When the reaction CH2N* → HCN* + H* on Ru(10-11) is calculated with harmonic transition-state theory on rev-vdW-DF2 (remark: this method missed its lab check on barriers), the log10 of the forward rate coefficient in s⁻¹ at 200 °C is 10.0, the log10 of the forward rate coefficient in s⁻¹ at 300 °C is 10.6, the log10 of the forward rate coefficient in s⁻¹ at 400 °C is 11.0 and the log₁₀(k_−1/s⁻¹), reverse step, per site with θ = 1 for each reacting adsorbate, T = 300 °C is 6.8.
When CH3N(CH3)CH2C(CH2)O* + O* → CH3N(CH3)CHC(CH2)O* + OH* on Cu(111) is calculated with harmonic transition-state theory on r2SCAN+rVV10//rev-vdW-DF2 (remark: the same calculation in rev-vdW-DF2 missed its lab check on barriers), the base-10 logarithm of the per-site forward rate constant in s⁻¹ at 200 °C and unit coverages is 5.6, the base-10 logarithm of the per-site forward rate constant in s⁻¹ at 300 °C and unit coverages is 7.0, the base-10 logarithm of the per-site forward rate constant in s⁻¹ at 400 °C and unit coverages is 7.9 and the log₁₀(k_−1/s⁻¹), reverse step, per site with θ = 1 for each reacting adsorbate, T = 300 °C is 4.9.
When the reaction CH3CH2NHCH3* → CH3CHNHCH3* + H* on Ir(111) is calculated with harmonic transition-state theory on optB88-vdW//rev-vdW-DF2 (remark: the same calculation in rev-vdW-DF2 missed its lab check on barriers), the log10 of the forward rate coefficient in s⁻¹ at 200 °C is 5.4, the log10 of the forward rate coefficient in s⁻¹ at 300 °C is 6.7, the log10 of the forward rate coefficient in s⁻¹ at 400 °C is 7.6, the log₁₀(k_−1/s⁻¹), reverse step, per site with θ = 1 for each reacting adsorbate, T = 300 °C is 3.6 and the reactive sticking coefficient at 300 °C (log10) is 0.0.
When the dissociation of adsorbed CH3CCHC(CH3)O into adsorbed CH3CCHCCH3 and O on the Co/Si-terminated CoSi(100) surface is calculated with harmonic transition-state theory on RPBE//rev-vdW-DF2, the log10 of the forward rate coefficient in s⁻¹ at 200 °C is 8.3, the log10 of the forward rate coefficient in s⁻¹ at 300 °C is 9.2, the log10 of the forward rate coefficient in s⁻¹ at 400 °C is 9.8 and the log₁₀(k_−1/s⁻¹), reverse step, per site with θ = 1 for each reacting adsorbate, T = 300 °C is 8.4.
When the reaction RhO(CH2CHCHCH2)* → Rh(CH2CHCHCH2)* + O* on Rh(211) is calculated with harmonic transition-state theory on r2SCAN+rVV10//rev-vdW-DF2 (remark: the same calculation in rev-vdW-DF2 missed its lab check on barriers; the slab's lower magnetic state isn't used), the log10 of the forward rate coefficient in s⁻¹ at 200 °C is 9.4, the log10 of the forward rate coefficient in s⁻¹ at 300 °C is 10.1, the log10 of the forward rate coefficient in s⁻¹ at 400 °C is 10.6 and the log₁₀(k_−1/s⁻¹), reverse step, per site with θ = 1 for each reacting adsorbate, T = 300 °C is 8.5.
When WO2Cl* → WO2* + Cl* on W(110) is calculated with harmonic transition-state theory on r2SCAN+rVV10//rev-vdW-DF2 (remark: the same calculation in rev-vdW-DF2 missed its lab check on barriers), the log10 of the forward rate coefficient in s⁻¹ at 200 °C is 7.6, the log10 of the forward rate coefficient in s⁻¹ at 300 °C is 8.4, the log10 of the forward rate coefficient in s⁻¹ at 400 °C is 9.0 and the log₁₀(k_−1/s⁻¹), reverse step, per site with θ = 1 for each reacting adsorbate, T = 300 °C is 4.3.
We ran harmonic transition-state theory on optB88-vdW//rev-vdW-DF2 on the splitting of RuH(PF3)2* into RuH(PF3)* and PF3* on the RuAl(100) surface with aluminum as the outermost layer (remark: the same calculation in rev-vdW-DF2 missed its lab check on barriers; only an estimate, as no saddle converged) and found that its log10 of the forward rate coefficient in s⁻¹ at 200 °C is -6.4, its log10 of the forward rate coefficient in s⁻¹ at 300 °C is -2.8 and its log10 of the forward rate coefficient in s⁻¹ at 400 °C is -0.3.
We ran harmonic transition-state theory on RPBE//rev-vdW-DF2 on the reaction Ti(N(CH3)2)2(NH)* → Ti(N(CH3)2)2N* + H* on N/Ti-terminated TiN(100) and found that its log10 of the forward rate coefficient in s⁻¹ at 200 °C is 0.1, its log10 of the forward rate coefficient in s⁻¹ at 300 °C is 2.2, its log10 of the forward rate coefficient in s⁻¹ at 400 °C is 3.7 and its log₁₀(k_−1/s⁻¹), reverse step, per site with θ = 1 for each reacting adsorbate, T = 300 °C is 7.3.
When cleavage of hydrogen from surface-bound SiHCl, with SiCl and H both staying adsorbed, on NbSi2(10-12) terminated by silicon is calculated with harmonic transition-state theory on rev-vdW-DF2 (remark: this method missed its lab check on barriers), the log10 of the forward rate coefficient in s⁻¹ at 200 °C is 12.8, the log10 of the forward rate coefficient in s⁻¹ at 300 °C is 12.9, the log10 of the forward rate coefficient in s⁻¹ at 400 °C is 12.9 and the log₁₀(k_−1/s⁻¹), reverse step, per site with θ = 1 for each reacting adsorbate, T = 300 °C is 9.4.
When the reaction Al(CH3CH(CH2)CH3)2(CH2CHCH2)* → Al(CH3CH(CH2)CH3)2* + CH2CHCH2* on Al/Rh-terminated RhAl(110) is calculated with harmonic transition-state theory on RPBE//rev-vdW-DF2 (remark: a bond is so stretched that an adsorbate may be little more than its pieces; the barrier may be far too high, as the path may not begin at the reactant's lowest pose; the path may not begin at the reactant's pose; no saddle was found on the path), the log10 of the forward rate coefficient in s⁻¹ at 200 °C is 7.3, the log10 of the forward rate coefficient in s⁻¹ at 300 °C is 8.3 and the log10 of the forward rate coefficient in s⁻¹ at 400 °C is 9.1.
We ran harmonic transition-state theory on rev-vdW-DF2 on the dissociation of adsorbed CH3CH2CH3 into adsorbed CH3CH2CH2 and H on the Hf/N-terminated HfN(100) surface (remark: this method missed its lab check on barriers; the program warned about an electronic state) and found that its log10 of the forward rate coefficient in s⁻¹ at 200 °C is 0.1, its log10 of the forward rate coefficient in s⁻¹ at 300 °C is 2.1, its log10 of the forward rate coefficient in s⁻¹ at 400 °C is 3.6, its log₁₀(k_−1/s⁻¹), reverse step, per site with θ = 1 for each reacting adsorbate, T = 300 °C is 0.5 and its reactive sticking coefficient at 300 °C (log10) is -10.2.
We ran harmonic transition-state theory on rev-vdW-DF2 on the surface reaction MoO2Cl2(ads) + BH2(ads) → MoO2Cl(ads) + BH2Cl(ads) on Mo(110) (remark: this method missed its lab check on barriers; no saddle was found on the path) and found that its base-10 logarithm of the per-site forward rate constant in s⁻¹ at 200 °C and unit coverages is 1.0, its base-10 logarithm of the per-site forward rate constant in s⁻¹ at 300 °C and unit coverages is 3.1, its base-10 logarithm of the per-site forward rate constant in s⁻¹ at 400 °C and unit coverages is 4.6 and its log₁₀(k_−1/s⁻¹), reverse step, per site with θ = 1 for each reacting adsorbate, T = 300 °C is 8.6.
We ran harmonic transition-state theory on optB88-vdW//rev-vdW-DF2 on the reaction Me-amd* → CH3NC(CH3)NCH2* + H* on Al/Sc-terminated Al3Sc(111) (Me-amd: N,N'-dimethylacetamidinate) (remark: the same calculation in rev-vdW-DF2 missed its lab check on barriers) and found that its log10 of the forward rate coefficient in s⁻¹ at 200 °C is 3.2, its log10 of the forward rate coefficient in s⁻¹ at 300 °C is 4.8, its log10 of the forward rate coefficient in s⁻¹ at 400 °C is 6.0 and its log₁₀(k_−1/s⁻¹), reverse step, per site with θ = 1 for each reacting adsorbate, T = 300 °C is 2.8.
We ran harmonic transition-state theory on optB88-vdW//rev-vdW-DF2 on the reaction ZrI4* + H* → ZrI3* + HI* on Si-terminated ZrSi2(021) (axes c < a < b) (remark: the same calculation in rev-vdW-DF2 missed its lab check on barriers; the saddle is mainly another motion than the bond's breaking) and found that its base-10 logarithm of the per-site forward rate constant in s⁻¹ at 200 °C and unit coverages is -6.2, its base-10 logarithm of the per-site forward rate constant in s⁻¹ at 300 °C and unit coverages is -2.7, its base-10 logarithm of the per-site forward rate constant in s⁻¹ at 400 °C and unit coverages is -0.2 and its log₁₀(k_−1/s⁻¹), reverse step, per site with θ = 1 for each reacting adsorbate, T = 300 °C is 6.6.
When the dissociation step SiIOH(a) → OH(a) + SiI(a) on the Si-terminated (10-11) slab of hexagonal MoSi2 is calculated with harmonic transition-state theory on optB88-vdW//rev-vdW-DF2 (remark: the same calculation in rev-vdW-DF2 missed its lab check on barriers), the log10 of the forward rate coefficient in s⁻¹ at 200 °C is 10.8, the log10 of the forward rate coefficient in s⁻¹ at 300 °C is 11.1, the log10 of the forward rate coefficient in s⁻¹ at 400 °C is 11.4 and the log₁₀(k_−1/s⁻¹), reverse step, per site with θ = 1 for each reacting adsorbate, T = 300 °C is 8.3.
When the reaction P2* → 2 P* on Si-terminated TaSi2(10-12) is calculated with harmonic transition-state theory on optB88-vdW//rev-vdW-DF2 (remark: the same calculation in rev-vdW-DF2 missed its lab check on barriers; the surface itself rearranges), the log10 of the forward rate coefficient in s⁻¹ at 200 °C is 6.8, the log10 of the forward rate coefficient in s⁻¹ at 300 °C is 7.9 and the log10 of the forward rate coefficient in s⁻¹ at 400 °C is 8.6.
We ran harmonic transition-state theory on RPBE//rev-vdW-DF2 on the reaction SiF2I2* → SiF2I* + I* on Si-terminated C49-TiSi2(021) (axes a < c < b) (remark: the reactant is unbound in this method, so this means little) and found that its log10 of the forward rate coefficient in s⁻¹ at 200 °C is 8.5, its log10 of the forward rate coefficient in s⁻¹ at 300 °C is 9.2 and its log10 of the forward rate coefficient in s⁻¹ at 400 °C is 9.7.
We ran harmonic transition-state theory on optB88-vdW//rev-vdW-DF2 on the conversion of adsorbed Mo(NH3)F2 to adsorbed Mo(NH2)(HF)F on Mo/N-terminated β-Mo2N(001) (remark: the same calculation in rev-vdW-DF2 missed its lab check on barriers) and found that its log10 of the forward rate coefficient in s⁻¹ at 200 °C is 1.6, its log10 of the forward rate coefficient in s⁻¹ at 300 °C is 3.4, its log10 of the forward rate coefficient in s⁻¹ at 400 °C is 4.7 and its log10 of the reverse rate coefficient in s⁻¹ at 300 °C is 11.1.
When the dissociation of adsorbed AlFI2 into adsorbed AlI2 and F on the Al/Co-terminated CoAl(110) surface is calculated with harmonic transition-state theory on optB88-vdW//rev-vdW-DF2 (remark: the same calculation in rev-vdW-DF2 missed its lab check on barriers; an adsorbate has partly split; the barrier may be too low, as DFT didn't follow the whole path), the log10 of the forward rate coefficient in s⁻¹ at 200 °C is -5.3, the log10 of the forward rate coefficient in s⁻¹ at 300 °C is -2.1 and the log10 of the forward rate coefficient in s⁻¹ at 400 °C is 0.2.
When CH3NH(ads) → CH2NH(ads) + H(ads) on Si-terminated RhSi(011) (MnP type, axes b < a < c) is calculated with harmonic transition-state theory on r2SCAN+rVV10//rev-vdW-DF2 (remark: the same calculation in rev-vdW-DF2 missed its lab check on barriers), the log10 of the forward rate coefficient in s⁻¹ at 200 °C is 3.2, the log10 of the forward rate coefficient in s⁻¹ at 300 °C is 4.7, the log10 of the forward rate coefficient in s⁻¹ at 400 °C is 5.7 and the log₁₀(k_−1/s⁻¹), reverse step, per site with θ = 1 for each reacting adsorbate, T = 300 °C is 11.1.
When the reaction SiO* → O* + Si* on Si-terminated Mo5Si3(110) is calculated with harmonic transition-state theory on rev-vdW-DF2 (remark: this method missed its lab check on barriers), the log10 of the forward rate coefficient in s⁻¹ at 200 °C is 8.7, the log10 of the forward rate coefficient in s⁻¹ at 300 °C is 9.4, the log10 of the forward rate coefficient in s⁻¹ at 400 °C is 10.0, the log₁₀(k_−1/s⁻¹), reverse step, per site with θ = 1 for each reacting adsorbate, T = 300 °C is 7.8 and the reactive sticking coefficient at 300 °C (log10) is 0.0.
When the reaction Ni(tmeda)Cl2* + SiCl3* → Ni(tmeda)Cl* + SiCl4* on Si-terminated NiSi2(111) (tmeda: tetramethylethylenediamine) is calculated with harmonic transition-state theory on r2SCAN+rVV10//rev-vdW-DF2 (remark: the same calculation in rev-vdW-DF2 missed its lab check on barriers; close to its periodic image, so may depend on the cell's size; the path may rise further; only an estimate, as no saddle converged), the base-10 logarithm of the per-site forward rate constant in s⁻¹ at 200 °C and unit coverages is 5.6, the base-10 logarithm of the per-site forward rate constant in s⁻¹ at 300 °C and unit coverages is 6.7, the base-10 logarithm of the per-site forward rate constant in s⁻¹ at 400 °C and unit coverages is 7.5 and the log₁₀(k_−1/s⁻¹), reverse step, per site with θ = 1 for each reacting adsorbate, T = 300 °C is 3.3.
We ran harmonic transition-state theory on RPBE//rev-vdW-DF2 on the dissociation of adsorbed CH2NC to adsorbed CH2 and CN on N-terminated ε-TaN(10-11) and found that its log10 of the forward rate coefficient in s⁻¹ at 200 °C is 3.3, its log10 of the forward rate coefficient in s⁻¹ at 300 °C is 5.1, its log10 of the forward rate coefficient in s⁻¹ at 400 °C is 6.3 and its log₁₀(k_−1/s⁻¹), reverse step, per site with θ = 1 for each reacting adsorbate, T = 300 °C is -3.4.
We ran harmonic transition-state theory on r2SCAN+rVV10//rev-vdW-DF2 on the reaction RuCl4* + H* → RuCl3* + HCl* on Ru/Si-terminated CsCl-type RuSi(110) (remark: the same calculation in rev-vdW-DF2 missed its lab check on barriers; only an estimate, as no saddle converged) and found that its base-10 logarithm of the per-site forward rate constant in s⁻¹ at 200 °C and unit coverages is 1.3, its base-10 logarithm of the per-site forward rate constant in s⁻¹ at 300 °C and unit coverages is 3.5, its base-10 logarithm of the per-site forward rate constant in s⁻¹ at 400 °C and unit coverages is 5.1 and its log₁₀(k_−1/s⁻¹), reverse step, per site with θ = 1 for each reacting adsorbate, T = 300 °C is 9.7.
We ran harmonic transition-state theory on optB88-vdW//rev-vdW-DF2 on the reaction CH3NH2* → CH2NH2* + H* on Si-terminated IrSi(011) (axes b < a < c) (remark: the same calculation in rev-vdW-DF2 missed its lab check on barriers) and found that its log10 of the forward rate coefficient in s⁻¹ at 200 °C is -3.6, its log10 of the forward rate coefficient in s⁻¹ at 300 °C is -0.9, its log10 of the forward rate coefficient in s⁻¹ at 400 °C is 1.0, its log₁₀(k_−1/s⁻¹), reverse step, per site with θ = 1 for each reacting adsorbate, T = 300 °C is 3.6 and its reactive sticking coefficient at 300 °C (log10) is -5.0.
When Ni(CH2CHCH2)(CH2CHCH)* → Ni(CH2CHCH2)* + CH2CHCH* over Ni-terminated δ-Ni2Si (100) (b < a < c) is calculated with harmonic transition-state theory on RPBE//rev-vdW-DF2 (remark: the saddle has no imaginary mode on a rigid slab), the log10 of the forward rate coefficient in s⁻¹ at 200 °C is 8.0, the log10 of the forward rate coefficient in s⁻¹ at 300 °C is 8.8, the log10 of the forward rate coefficient in s⁻¹ at 400 °C is 9.4 and the log₁₀(k_−1/s⁻¹), reverse step, per site with θ = 1 for each reacting adsorbate, T = 300 °C is 8.3.
We ran harmonic transition-state theory on r2SCAN+rVV10//rev-vdW-DF2 on the reaction CoCp2* + O* → Co(cyclo[CCHCHCHCH])(Cp)* + OH* on Co(0001) (remark: the same calculation in rev-vdW-DF2 missed its lab check on barriers) and found that its base-10 logarithm of the per-site forward rate constant in s⁻¹ at 200 °C and unit coverages is 8.2, its base-10 logarithm of the per-site forward rate constant in s⁻¹ at 300 °C and unit coverages is 8.9 and its base-10 logarithm of the per-site forward rate constant in s⁻¹ at 400 °C and unit coverages is 9.4.
We ran harmonic transition-state theory on optB88-vdW//rev-vdW-DF2 on the surface reaction NiCl(ads) + H(ads) → Ni(ads) + HCl(ads) on Ni/Si-terminated NiSi(111) (remark: the same calculation in rev-vdW-DF2 missed its lab check on barriers) and found that its base-10 logarithm of the per-site forward rate constant in s⁻¹ at 200 °C and unit coverages is -9.1, its base-10 logarithm of the per-site forward rate constant in s⁻¹ at 300 °C and unit coverages is -5.1, its base-10 logarithm of the per-site forward rate constant in s⁻¹ at 400 °C and unit coverages is -2.3 and its log₁₀(k_−1/s⁻¹), reverse step, per site with θ = 1 for each reacting adsorbate, T = 300 °C is 8.7.
We ran harmonic transition-state theory on RPBE//rev-vdW-DF2 on C2H5* -> CH3CH* + H* on PtSi(011) with Si termination, in the b < a < c setting and found that its log10 of the forward rate coefficient in s⁻¹ at 200 °C is -7.1, its log10 of the forward rate coefficient in s⁻¹ at 300 °C is -3.6, its log10 of the forward rate coefficient in s⁻¹ at 400 °C is -1.2 and its log₁₀(k_−1/s⁻¹), reverse step, per site with θ = 1 for each reacting adsorbate, T = 300 °C is 3.9.
We ran harmonic transition-state theory on r2SCAN+rVV10//rev-vdW-DF2 on the elementary step Al(CH3)3* + * → Al(CH3)2* + CH3* on Ni(111) (remark: the same calculation in rev-vdW-DF2 missed its lab check on barriers; it probably has a faster way to split; no saddle, as the path falls straight to the products) and found that its log10 of the forward rate coefficient in s⁻¹ at 200 °C is 12.9, its log10 of the forward rate coefficient in s⁻¹ at 300 °C is 12.8, its log10 of the forward rate coefficient in s⁻¹ at 400 °C is 12.6, its log₁₀(k_−1/s⁻¹), reverse step, per site with θ = 1 for each reacting adsorbate, T = 300 °C is 9.4 and its reactive sticking coefficient at 300 °C (log10) is 0.0.
When the reaction Cu(P(CH3)3)(acac)* → Cu(acac)* + P(CH3)3* on Al-terminated θ-CuAl2(001) (acac: acetylacetonate) is calculated with harmonic transition-state theory on r2SCAN+rVV10//rev-vdW-DF2 (remark: the same calculation in rev-vdW-DF2 missed its lab check on barriers; a bond is so stretched that an adsorbate may be little more than its pieces; the barrier may be far too high, as the path may not begin at the reactant's lowest pose), the log10 of the forward rate coefficient in s⁻¹ at 200 °C is 3.5, the log10 of the forward rate coefficient in s⁻¹ at 300 °C is 5.1 and the log10 of the forward rate coefficient in s⁻¹ at 400 °C is 6.2.